## CuNiYMg (110) (space group #216), 6.9 Å thick
SevenNet-l3i5 (machine-learned potential) results
E_surf: 0.8 J/m2

## Ta6S11Br (space group #143), long dopant–dopant distance
rVV10 results
remark: doubtful: the cells may differ in a second way, such as a distortion that only some of them made, so their differences needn't come from the stated change
pair interaction energy E_int (negative values indicate attraction): -0.214 eV

## Ge2Si2C (space group Cm), (010) surface, 3.6 Å film
HSE06 results
conduction band minimum below the vacuum level: 4.0 eV

## VCo6Ge (space group P4/mmm), neutral V vacancy, 32-atom cell
r2SCAN results
remark: doubtful
average displacement of first-nearest-neighbor atoms away from the defect site: -0.048 angstrom
maximum host-atom displacement Δr_max: 0.066 angstrom

## AgCuCdSiSe4 (space group I-4), Bi substituting for Cd, 1 in 4
LDA results
remark: doubtful
total spin magnetic moment of the cell: 0.148 μ_B
largest on-site spin moment: 0.033 μ_B

## TlRuF6 (space group #166)
r2SCAN results
harmonic average of the effective mass of holes over crystal directions: 2.086 m_e
largest on-site spin moment: 2.170 μ_B

## Bi8Te3 (space group #12), iron incorporated on the bismuth sublattice (site 4 of 4), 1 out of 24
rVV10 results
total spin magnetic moment of the cell: 3.057 μ_B
largest on-site spin moment: 2.680 μ_B

## MnCdBr4 (space group #166)
r²SCAN+rVV10 results
largest on-site spin moment: 4.527 μ_B

## SnGe4SiN8 (space group #82), neutral nitrogen vacancy (next to 2 Ge and 1 Si), calculated in a cell of 28 atoms
HSE06 results
calculated largest E_g near the Fermi energy: 1.188 eV
calculated energy of the lowest unoccupied state relative to the highest occupied state: 0.716 eV
total spin magnetic moment of the cell: 1 μ_B
largest on-site spin moment: 0.115 μ_B

## In2Sc2Y3N7 (space group #44), neutral yttrium vacancy (site 3 of 3), calculated in a cell of 28 atoms
HSE06 results
calculated largest E_g near the Fermi energy: 1.438 eV
calculated energy of the lowest unoccupied state relative to the highest occupied state: 0.000 eV
total spin magnetic moment of the cell: 1 μ_B
largest on-site spin moment: 0.429 μ_B

## KGa3 (space group F222), Pb substituting for Ga (4-fold site), 1 in 18
PET-OMat-S+D3(BJ) (machine-learned potential) results
substitution energy: 0.9 eV

## Ti5Te (space group #65), neutral titanium vacancy (site 2 of 3), Ti-rich limit, 36-atom supercell
r2SCAN results
E_form: 1.9 eV